Formula, Space group, Case, Functional, Remark, Result, measured
Ag1 Au3 In1, No. 156, -, DFT-LDA, -, lowest optical phonon at the zone centre (negative if imaginary) 58.52 cm⁻¹, -
Cd3 Se1 Te3 Zn1, No. 160, -, Stillinger-Weber (force field), -, shear modulus (Hill average) 23.21 GPa; Young's modulus (Hill average) 60.15 GPa; elastic constant C11 82.41 GPa; elastic constant C12 33.70 GPa; elastic constant C13 30.84 GPa; elastic constant C33 85.84 GPa, -
Al3 As2 P1, No. 9, -, GGA-PBE, -, theoretical band gap 1.47 eV, -
PbCdSTe, Pmmn, -, GGA-PBE, -, volume 27.8 Å³ per atom, -
Co3 Cu3 Fe1 Nb1, No. 115, -, MACE-MPA-0 (machine-learned potential), -, formation energy 0.07 eV per atom, -
Ge1 Si2, No. 8, -2% uniaxial deformation along [100], DFT-LDA, doubtful: the gap is so narrow that the bands may be crossed or inverted, theoretical band gap 0.13 eV, -
Cu1 In1 Pd1, No. 156, -, GGA-PBE, -, formation energy -0.20 eV per atom, -
Ba1 Mn2 O6 Sr1, No. 187, -, PBE0, not the ground state, net magnetic moment 0.60 μB per atom, -
Mg4 S1 Se2 Te1, No. 6, -, PET-OMat-S+D3(BJ) (machine-learned potential), -, shear modulus (Hill average) 14.66 GPa; Young's modulus (Hill average) 39.85 GPa, -
sphalerite ZnSe, -, -, GGA-PBEsol, doubtful, mean electronic relative permittivity 7.435; long-wavelength refractive index (mean over directions) 2.727, "electronic permittivity = 5.9 (cubic), refractive index = 2.4 (at 2500 nm)"
Ga1 In1 O3, No. 8, +1.5% uniaxial deformation along [010], PET-OMat-S (machine-learned potential), -, "energy relative to the unstrained cell 1.536 meV/atom; uniaxial stress, positive in tension 2.505 GPa", -
Bi1 Cl2 Pr1 Se2, No. 99, -, SevenNet-0+D3(BJ) (machine-learned potential), -, lowest optical phonon at the zone centre (negative if imaginary) -57.20 cm⁻¹, -
Ga1 N2 Y1, No. 123, -, GGA-PBEsol, -, formation energy -1.02 eV per atom, -
Hf3 S1 Se5, No. 146, -, r2SCAN+D3(BJ), -, lattice constant a 6.447 Å; lattice constant c 18.49 Å; density 7.204 g/cm³; mean distance to the nearest neighbour 2.603 Å; shortest distance from S to its first shell of neighbours 2.533 Å; longest distance from S to its first shell of neighbours 2.533 Å, -
C1 N3 Ti4, No. 221, -, GGA-PBEsol, -, volume 9.4 Å³ per atom, -
delta-VN, -, -, GGA-PBEsol, -, density of states within about 0.2 eV of the Fermi level 0.824 states/eV per atom; mean Fermi velocity 4.503 10⁵ m/s, -